Simulation summary

## the reaction Ru(CH2CHCH2)2* → Ru(CH2CHCH2)(CH2CHCH)* + H* on Ru(0001)
harmonic transition-state theory on rev-vdW-DF2 results
remark: this method missed its lab check on barriers; the barrier may be far too high, as the path may not begin at the reactant's lowest pose
log10 of the forward rate constant in s⁻¹ at 200 °C: 9.2
log10 of the forward rate constant in s⁻¹ at 300 °C: 9.9
log10 of the forward rate constant in s⁻¹ at 400 °C: 10.5
base-10 logarithm of the per-site reverse rate constant in s⁻¹ at 300 °C and unit coverages: 4.1

## the reaction Rh(CH2CHCH2)(CO)2* → Rh(CH2CHCH)(CO)2* + H* on Rh(211)
harmonic transition-state theory on optB88-vdW//rev-vdW-DF2 results
remark: the same calculation in rev-vdW-DF2 missed its lab check on barriers
log10 of the forward rate constant in s⁻¹ at 200 °C: 9.3
log10 of the forward rate constant in s⁻¹ at 300 °C: 9.9
log10 of the forward rate constant in s⁻¹ at 400 °C: 10.4
base-10 logarithm of the per-site reverse rate constant in s⁻¹ at 300 °C and unit coverages: 8.4
base-10 logarithm of the reactive sticking coefficient at 300 °C: 0.0

## *SiBr2 → *SiBr + *Br over Mo(111)
harmonic transition-state theory on rev-vdW-DF2 results
remark: this method missed its lab check on barriers; a reactant or product has no intact minimum; further bonds break past the saddle
log10 of the forward rate constant in s⁻¹ at 200 °C: 12.2
log10 of the forward rate constant in s⁻¹ at 300 °C: 12.3
log10 of the forward rate constant in s⁻¹ at 400 °C: 12.3
base-10 logarithm of the reactive sticking coefficient at 300 °C: 0.0

## step in which adsorbed CHCHCHCHCCHO and adsorbed O react to give adsorbed CCHCHCHCCHO and adsorbed OH on Ir(211)
harmonic transition-state theory on r2SCAN+rVV10//rev-vdW-DF2 results
remark: the same calculation in rev-vdW-DF2 missed its lab check on barriers; a much lower path may exist
log10(k_f/s⁻¹) at 200 °C, per site at unit coverages: -12.7
log10(k_f/s⁻¹) at 300 °C, per site at unit coverages: -8.1
log10(k_f/s⁻¹) at 400 °C, per site at unit coverages: -4.8
base-10 logarithm of the per-site reverse rate constant in s⁻¹ at 300 °C and unit coverages: -5.8

## *SiH2I → *SiH2 + *I on C54-TiSi2(111) (Si-terminated)
harmonic transition-state theory on optB88-vdW//rev-vdW-DF2 results
remark: the same calculation in rev-vdW-DF2 missed its lab check on barriers
log10 of the forward rate constant in s⁻¹ at 200 °C: 11.7
log10 of the forward rate constant in s⁻¹ at 300 °C: 11.8
log10 of the forward rate constant in s⁻¹ at 400 °C: 11.9
base-10 logarithm of the per-site reverse rate constant in s⁻¹ at 300 °C and unit coverages: 10.2

## dissociation of adsorbed MoCl2 into adsorbed MoCl and Cl on Mo/Si-terminated tetragonal MoSi2(110)
harmonic transition-state theory on optB88-vdW//rev-vdW-DF2 results
remark: the same calculation in rev-vdW-DF2 missed its lab check on barriers
log10 of the forward rate constant in s⁻¹ at 200 °C: 4.5
log10 of the forward rate constant in s⁻¹ at 300 °C: 5.9
log10 of the forward rate constant in s⁻¹ at 400 °C: 7.0
base-10 logarithm of the per-site reverse rate constant in s⁻¹ at 300 °C and unit coverages: 10.0